Simulation summary

We ran DFT (PBEsol) on rhombohedral Bi [R-3m] (remark: without LO-TO splitting) and found that its maximum zone-center phonon frequency (no LO-TO splitting) is 99 cm-1. Experimentally, it has a highest zone-centre phonon of 90 cm⁻¹ (rhombohedral, single crystal, 300 K, Raman scattering). We ran DFT (PBE) on Cd2Zn2Se3Te [Pmm2] (shear strain of +1.2% between the [001] and [010] directions) (remark: without LO-TO splitting) and found that its maximum zone-center phonon frequency (no LO-TO splitting) is 194 cm-1. We ran DFT (PBEsol) on a free-standing 2D crystal of PbHgSe2 (in-plane strain: -1.5%, biaxial) (remark: without LO-TO splitting) and found that its maximum zone-center phonon frequency (no LO-TO splitting) is 175 cm-1. When ScYAl2O6 [Fm-3m] is calculated with MACE-MPA-0 (machine-learned potential) (remark: without LO-TO splitting), the maximum zone-center phonon frequency (no LO-TO splitting) is 881 cm-1.